## Al8CoFeMn2 [I4/mmm]
DFT (PBEsol) results
density of states within about 0.4 eV of the Fermi energy: 0.542 states/eV per atom
degree of spin polarisation around E_F: -26.89 %
largest local spin magnetic moment μ_spin: 0.993 μ_B

## W3TeSe8 [R-3m]
rVV10 results
density of states within about 0.4 eV of the Fermi energy: 0.802 states/eV per atom
G_H: 13.70 GPa
Young's modulus E in the Hill approximation: 36.24 GPa
stiffness matrix element C11: 67.66 GPa
stiffness matrix element C12: 34.49 GPa
stiffness matrix element C13: 15.25 GPa

## NiNb2 [I4/mcm]
DFT (LDA) results
density of states within about 0.4 eV of the Fermi energy: 1.087 states/eV per atom

## NiSi2 [Fm-3m]
LAK results
density of states within about 0.4 eV of the Fermi energy: 0.264 states/eV per atom

## Mg2Y6Ga3Si [I4mm]
hybrid DFT (HSE06) results
density of states within about 0.4 eV of the Fermi energy: 0.487 states/eV per atom

## AgLiO [Cmmm]
r2SCAN-L results
density of states within about 0.4 eV of the Fermi energy: 0.102 states/eV per atom

## Rh3Ni3Sc2B4 [Cmmm]
r2SCAN-L results
density of states within about 0.4 eV of the Fermi energy: 0.423 states/eV per atom

## AlWO4 [Cmmm]
DFT (r2SCAN) results
remark: doubtful
density of states within about 0.4 eV of the Fermi energy: 0.135 states/eV per atom